Calculated properties

- K2LaYTe4 (P2/m): PBEsol mean electronic dielectric constant ε∞ 6.668, direction-averaged n(0) 2.582
- GaInSc2LuN5 (Imm2): PBEsol (remark: doubtful) mean electronic dielectric constant ε∞ 9.650, direction-averaged n(0) 3.107